Simulation summary

formula  symmetry  case  theory  remark  result
zinc-blende InP  F-43m  Ta on In's site  r2SCAN+rVV10 with HSE06 band edges  spin-orbit coupling matters here, and is left out; less sure for a partly filled d or f shell  transition level above valence band (+2/+1) 0.57 eV; transition level below conduction band (+2/+1) 0.84 eV; transition level above valence band (+1/0) 0.92 eV; transition level below conduction band (+1/0) 0.50 eV
antiparallel SnSe2 homobilayer with the stacking sequence AbC CbA  -  vertical pressure P_z = 2 GPa, site labels in bottom-up order, uppercase anions  optB86b-vdW  not checked against measurements; sensitive to the choice of valence shells  energy (enthalpy) relative to AbC AcB stacking 245.49 meV per unit cell; interlayer spacing between the facing atomic planes 3.495 Å